Computed values

formula & case & method & calculated smallest direct gap [eV] \\
\hline
Ga$_{4}$Te$_{2}$SeS & two-dimensional crystal, +1% uniaxial strain along a shortest lattice vector & HSE06@PBE & 2.267 \\